Calculated properties

Q: What does B3LYP-D4/C-PCM give for the second transition state of HF-aided water attack on the silicon nitride model cluster Si(OH)$_{3}$-NH$_{2}$ in aqueous solution (Si–N cleavage pathway) (3 further explicit waters, etchant at 1 mol/L, associative path; at this point: Si-N breaks and H transfer)?
A: The length of the Si–N bond to the leaving group is 2.505 Å and the absolute value of the imaginary frequency is 143 cm^-1.